1. ScVB4 [P6/mmm], (11-20) surface, 4.5 Å film: GGA-PBEsol surface energy 3.68 J/m²
2. Cu$_{4}$HfZn$_{4}$(100) surface [I4/mmm, #139], 16.8 Å film: r²SCAN+rVV10+SOC (remark: doubtful: it includes the strain energy of another functional's geometry) surface energy 1.90 J/m²
3. Co$_{5}$TaV$_{2}$(100) surface [I4/mmm, #139], 9.0 Å film: BEEF-vdW (remark: doubtful: it includes the strain energy of another functional's geometry) surface energy 2.94 J/m²
4. Mo$_{3}$Ta$_{2}$Ti(110) surface [P4/mmm, #123], 9.0 Å film: PET-OMat-S (machine-learned potential) surface energy 2.35 J/m²
5. La5NS4 [I4/mmm], (110) surface, 11.5 Å film: r²SCAN+rVV10 surface energy 0.71 J/m²
6. CaTl$_{3}$(111) surface [Pm$\bar{3}$m, #221], 22.0 Å film: r²SCAN+SOC (remark: doubtful: it includes the strain energy of another functional's geometry) surface energy 0.42 J/m²
7. Au2Ag2SnBi [I4mm], (100) surface, 6.2 Å film: HSE (remark: doubtful: it includes the strain energy of another functional's geometry) surface energy 0.63 J/m²
8. Pd$_{5}$Zn$_{4}$Zr(101) surface [P4/mmm, #123], 11.8 Å film: HSEsol (remark: doubtful: it includes the strain energy of another functional's geometry) surface energy 1.84 J/m²